Relaxed structures from a DFT study of P on Si's site next to a vacancy of O in HfSiO4 (I41/amd)

They can include metastable forms, forms that only their symmetry keeps from distorting, and reference structures, such as a clean host or a free molecule. Many lattices were held, and may come from another functional. Learned potentials proposed many of the starting structures, and made any amorphous part.

A supercell with the defect (16 Hf, 63 O, 1 P and 15 Si atoms, charge -3), relaxed in r2SCAN:
95
Lattice="-6.5812 -6.5812 -5.9708 -6.5812 6.5812 5.9708 -6.5812 6.5812 -5.9708" pbc="T T T"
P -12.768 0.629 -10.155
O -11.981 1.348 -8.823
O -14.465 1.686 -8.473
Hf -9.929 1.614 -8.265
O -9.789 -2.882 -7.759
O -9.884 -0.459 -7.822
O -16.469 3.738 -7.807
O -9.873 3.709 -7.804
O -13.096 3.717 -7.164
Hf -13.264 1.614 -6.894
Si -9.869 -1.65 -6.717
Si -16.441 4.929 -6.717
Si -9.845 4.918 -6.71
O -11.118 1.639 -6.402
O -8.689 1.64 -6.323
O -15.204 4.903 -5.673
O -11.072 4.932 -5.653
O -11.092 -1.663 -5.647
O -8.673 -1.586 -5.636
O -17.615 4.855 -5.611
O -8.652 4.934 -5.615
Hf -6.575 -1.663 -5.272
Si -9.929 1.642 -5.28
Hf -13.141 4.912 -5.248
Hf -6.537 5.014 -5.108
O -6.575 -3.54 -4.918
O -13.16 0.43 -4.827
O -6.585 0.471 -4.815
O -13.158 2.884 -4.801
O -6.565 2.881 -4.822
O -13.152 7.017 -4.814
O -9.915 0.432 -4.187
O -9.921 2.857 -4.196
O -16.351 6.988 -4.195
O -9.869 7.005 -4.134
Hf -9.863 -1.645 -3.73
Si -13.168 1.648 -3.741
Si -6.573 1.673 -3.737
Hf -16.452 4.908 -3.735
Hf -9.846 4.937 -3.736
Si -13.168 8.221 -3.713
O -14.372 4.972 -3.355
O -7.812 -1.597 -3.299
O -5.345 -1.6 -3.317
O -7.814 4.744 -3.251
O -11.931 4.988 -3.35
O -5.295 4.632 -3.185
O -14.409 1.622 -2.704
O -11.931 1.64 -2.694
O -7.799 1.658 -2.669
O -14.413 8.214 -2.668
O -5.366 1.646 -2.636
O -11.963 8.216 -2.642
Si -6.571 -1.653 -2.266
Hf -9.895 1.652 -2.277
Si -13.154 4.99 -2.283
Hf -3.251 1.633 -2.213
Si -6.57 4.854 -2.217
Hf -9.797 8.226 -2.205
O -9.868 -0.419 -1.808
O -3.274 -0.447 -1.809
O -9.876 3.72 -1.839
O -9.843 6.134 -1.817
O -13.147 3.765 -1.259
O -6.572 -0.444 -1.169
O -6.584 6.085 -1.16
O -13.17 6.197 -1.204
O -13.162 10.296 -1.214
O -6.603 3.685 -1.085
Hf -6.559 1.631 -0.734
Si -9.854 4.923 -0.748
Hf -13.172 8.266 -0.745
Hf -13.119 1.764 -0.507
O -10.987 1.718 -0.411
O -4.49 1.637 -0.304
O -2.078 1.624 -0.328
O -8.604 1.654 -0.327
O -11.1 8.231 -0.304
O -8.671 8.204 -0.223
O -8.652 4.91 0.349
O -11.061 4.957 0.321
Si -9.836 1.641 0.722
Si -3.263 1.643 0.772
Hf -6.577 4.956 0.778
Si -9.911 8.212 0.789
O -6.575 2.873 1.209
O -9.882 2.845 1.817
O -3.3 2.878 1.815
O -9.926 6.991 1.853
O -9.876 9.423 1.863
Hf -9.877 4.931 2.246
O -7.793 5 2.694
O -5.367 5.008 2.685
Si -6.576 5.003 3.791
O -6.562 6.181 4.923

A supercell with the defect (16 Hf, 63 O, 1 P and 15 Si atoms, charge -3), relaxed in HSE06:
95
Lattice="-6.5812 -6.5812 -5.9708 -6.5812 6.5812 5.9708 -6.5812 6.5812 -5.9708" pbc="T T T"
P -12.745 0.624 -10.165
O -11.981 1.337 -8.82
O -14.472 1.674 -8.46
Hf -9.929 1.612 -8.264
O -9.793 -2.88 -7.76
O -9.883 -0.461 -7.823
O -16.463 3.74 -7.809
O -9.875 3.712 -7.806
O -13.102 3.717 -7.166
Hf -13.27 1.61 -6.9
Si -9.871 -1.651 -6.716
Si -16.439 4.929 -6.717
Si -9.846 4.917 -6.71
O -11.113 1.639 -6.403
O -8.69 1.64 -6.325
O -15.206 4.906 -5.67
O -11.07 4.931 -5.652
O -11.091 -1.663 -5.644
O -8.677 -1.589 -5.635
O -17.611 4.848 -5.61
O -8.655 4.932 -5.613
Hf -6.576 -1.661 -5.277
Si -9.927 1.642 -5.279
Hf -13.141 4.909 -5.249
Hf -6.534 5.004 -5.109
O -6.584 -3.53 -4.93
O -13.164 0.43 -4.825
O -6.583 0.475 -4.818
O -13.159 2.883 -4.802
O -6.564 2.878 -4.818
O -13.152 7.019 -4.815
O -9.91 0.434 -4.186
O -9.917 2.855 -4.194
O -16.352 6.99 -4.192
O -9.868 7.006 -4.132
Hf -9.862 -1.646 -3.729
Si -13.169 1.649 -3.741
Si -6.573 1.67 -3.733
Hf -16.453 4.908 -3.735
Hf -9.846 4.938 -3.737
Si -13.17 8.221 -3.713
O -14.37 4.973 -3.358
O -11.933 4.99 -3.354
O -7.81 -1.594 -3.302
O -5.348 -1.601 -3.319
O -7.811 4.753 -3.254
O -5.298 4.637 -3.186
O -14.409 1.625 -2.705
O -11.93 1.64 -2.699
O -7.796 1.655 -2.665
O -14.412 8.215 -2.667
O -5.369 1.642 -2.632
O -11.969 8.217 -2.639
Si -6.572 -1.653 -2.267
Hf -9.898 1.653 -2.278
Si -13.153 4.993 -2.287
Hf -3.247 1.633 -2.212
Si -6.571 4.853 -2.216
Hf -9.794 8.226 -2.202
O -9.87 -0.421 -1.809
O -3.274 -0.449 -1.809
O -9.873 3.723 -1.843
O -9.846 6.132 -1.817
O -13.142 3.771 -1.261
O -6.572 -0.448 -1.166
O -6.586 6.08 -1.156
O -13.171 6.197 -1.205
O -13.162 10.298 -1.207
O -6.604 3.685 -1.084
Hf -6.562 1.631 -0.732
Si -9.853 4.922 -0.748
Hf -13.171 8.267 -0.745
Hf -13.118 1.774 -0.496
O -10.985 1.726 -0.416
O -4.488 1.638 -0.304
O -2.08 1.628 -0.327
O -8.607 1.654 -0.326
O -11.099 8.232 -0.303
O -8.676 8.206 -0.221
O -11.058 4.956 0.323
O -8.655 4.909 0.353
Si -9.84 1.641 0.723
Si -3.264 1.643 0.774
Hf -6.578 4.956 0.78
Si -9.913 8.213 0.793
O -6.576 2.87 1.206
O -9.886 2.842 1.821
O -3.3 2.876 1.819
O -9.927 6.993 1.857
O -9.879 9.421 1.868
Hf -9.878 4.931 2.248
O -7.791 4.998 2.695
O -5.369 5.005 2.686
Si -6.576 5.003 3.793
O -6.563 6.176 4.93

A supercell with the defect (16 Hf, 63 O, 1 P and 15 Si atoms, charge -3), relaxed in PBEsol:
95
Lattice="-6.5812 -6.5812 -5.9708 -6.5812 6.5812 5.9708 -6.5812 6.5812 -5.9708" pbc="T T T"
P -12.802 0.638 -10.104
O -11.979 1.382 -8.806
O -14.448 1.67 -8.486
Hf -9.928 1.62 -8.264
O -9.783 -2.883 -7.771
O -9.888 -0.453 -7.828
O -16.467 3.736 -7.816
O -9.871 3.711 -7.814
O -13.102 3.722 -7.151
Hf -13.257 1.622 -6.883
Si -9.866 -1.65 -6.718
Si -16.445 4.933 -6.718
Si -9.844 4.921 -6.711
O -11.123 1.645 -6.407
O -8.689 1.64 -6.336
O -15.207 4.909 -5.662
O -11.09 -1.665 -5.636
O -8.667 -1.596 -5.627
O -17.625 4.872 -5.606
O -11.075 4.933 -5.645
O -8.649 4.943 -5.607
Hf -6.575 -1.683 -5.261
Si -9.928 1.643 -5.279
Hf -13.144 4.919 -5.247
Hf -6.541 5.049 -5.1
O -6.548 -3.575 -4.919
O -13.162 0.432 -4.838
O -6.581 0.471 -4.826
O -13.161 2.886 -4.811
O -6.568 2.897 -4.842
O -13.153 7.016 -4.829
O -9.91 0.43 -4.179
O -9.922 2.859 -4.184
O -16.358 6.988 -4.18
O -9.866 7.001 -4.126
Hf -9.865 -1.645 -3.732
Si -13.167 1.649 -3.74
Si -6.57 1.686 -3.745
Hf -16.455 4.911 -3.737
Hf -9.849 4.936 -3.737
Si -13.166 8.219 -3.716
O -14.376 4.973 -3.363
O -11.932 4.985 -3.356
O -7.81 -1.605 -3.316
O -5.344 -1.602 -3.327
O -7.827 4.733 -3.258
O -5.286 4.607 -3.199
O -14.404 1.62 -2.683
O -11.93 1.638 -2.68
O -7.797 1.667 -2.662
O -14.413 8.208 -2.662
O -5.362 1.654 -2.632
O -11.955 8.208 -2.639
Si -6.572 -1.647 -2.265
Hf -9.889 1.652 -2.277
Si -13.157 4.986 -2.278
Hf -3.255 1.636 -2.217
Si -6.566 4.879 -2.234
Hf -9.788 8.225 -2.211
O -9.864 -0.418 -1.825
O -3.277 -0.441 -1.821
O -9.887 3.714 -1.844
O -9.846 6.136 -1.828
O -6.577 -0.432 -1.165
O -13.154 3.753 -1.245
O -6.573 6.1 -1.151
O -13.17 6.191 -1.186
O -13.163 10.285 -1.22
O -6.604 3.701 -1.085
Hf -6.562 1.646 -0.741
Si -9.857 4.923 -0.749
Hf -13.171 8.265 -0.748
Hf -13.122 1.746 -0.527
O -11.001 1.698 -0.414
O -4.494 1.641 -0.315
O -2.077 1.626 -0.339
O -8.611 1.655 -0.342
O -11.1 8.232 -0.32
O -8.668 8.208 -0.243
O -11.065 4.958 0.332
O -8.651 4.914 0.355
Si -9.843 1.64 0.724
Si -3.263 1.642 0.77
Hf -6.577 4.956 0.769
Si -9.909 8.215 0.783
O -6.577 2.874 1.193
O -9.88 2.851 1.822
O -3.298 2.878 1.826
O -9.922 6.993 1.858
O -9.865 9.427 1.867
Hf -9.874 4.933 2.244
O -7.795 5.002 2.677
O -5.364 5.008 2.67
Si -6.576 4.999 3.785
O -6.562 6.182 4.925

A supercell with the defect (16 Hf, 63 O, 1 P and 15 Si atoms, charge -3), relaxed in RPBE:
95
Lattice="-6.5812 -6.5812 -5.9708 -6.5812 6.5812 5.9708 -6.5812 6.5812 -5.9708" pbc="T T T"
P -12.806 0.631 -10.102
O -11.978 1.395 -8.818
O -14.447 1.686 -8.51
Hf -9.927 1.622 -8.263
O -9.771 -2.888 -7.759
O -9.894 -0.45 -7.82
O -16.473 3.733 -7.808
O -9.87 3.707 -7.803
O -13.091 3.719 -7.161
Hf -13.257 1.625 -6.895
Si -9.865 -1.65 -6.718
Si -16.444 4.933 -6.719
Si -9.843 4.923 -6.711
O -11.127 1.646 -6.399
O -8.686 1.637 -6.327
O -15.201 4.904 -5.674
O -11.077 4.938 -5.654
O -11.094 -1.668 -5.649
O -8.664 -1.59 -5.635
O -17.628 4.871 -5.616
O -8.643 4.945 -5.618
Hf -6.575 -1.689 -5.259
Si -9.93 1.643 -5.281
Hf -13.142 4.918 -5.245
Hf -6.539 5.055 -5.1
O -6.557 -3.583 -4.889
O -13.158 0.43 -4.834
O -6.581 0.46 -4.816
O -13.159 2.889 -4.801
O -6.571 2.895 -4.838
O -13.152 7.013 -4.819
O -9.912 0.427 -4.189
O -9.924 2.863 -4.197
O -16.35 6.985 -4.192
O -9.867 6.999 -4.136
Hf -9.865 -1.645 -3.732
Si -13.166 1.647 -3.74
Si -6.572 1.682 -3.748
Hf -16.455 4.913 -3.738
Hf -9.848 4.936 -3.737
Si -13.164 8.22 -3.715
O -14.378 4.972 -3.351
O -7.814 -1.607 -3.303
O -5.34 -1.603 -3.319
O -11.927 4.982 -3.343
O -5.281 4.595 -3.187
O -7.83 4.727 -3.25
O -14.406 1.612 -2.694
O -11.927 1.635 -2.689
O -7.802 1.664 -2.675
O -14.415 8.209 -2.671
O -5.358 1.653 -2.645
O -11.948 8.207 -2.649
Si -6.57 -1.647 -2.265
Hf -9.892 1.652 -2.278
Si -13.156 4.979 -2.274
Hf -3.252 1.636 -2.22
Si -6.566 4.876 -2.236
Hf -9.788 8.226 -2.214
O -9.861 -0.413 -1.813
O -3.281 -0.438 -1.813
O -9.891 3.711 -1.835
O -9.84 6.14 -1.818
O -6.577 -0.429 -1.175
O -13.156 3.741 -1.249
O -6.572 6.104 -1.166
O -13.169 6.19 -1.194
O -13.162 10.283 -1.229
O -6.608 3.699 -1.091
Hf -6.561 1.646 -0.743
Si -9.857 4.923 -0.75
Hf -13.17 8.264 -0.747
Hf -13.123 1.738 -0.509
O -11.003 1.696 -0.401
O -4.497 1.643 -0.308
O -2.073 1.615 -0.328
O -8.606 1.662 -0.333
O -11.101 8.232 -0.312
O -8.661 8.209 -0.24
O -8.648 4.913 0.346
O -11.07 4.957 0.321
Si -9.839 1.641 0.724
Si -3.265 1.641 0.769
Hf -6.576 4.958 0.769
Si -9.906 8.215 0.78
O -6.574 2.881 1.207
O -9.88 2.855 1.813
O -3.299 2.883 1.813
O -9.922 6.989 1.844
O -9.859 9.431 1.854
Hf -9.872 4.933 2.243
O -7.798 5.007 2.689
O -5.36 5.013 2.68
Si -6.575 5 3.786
O -6.561 6.186 4.916
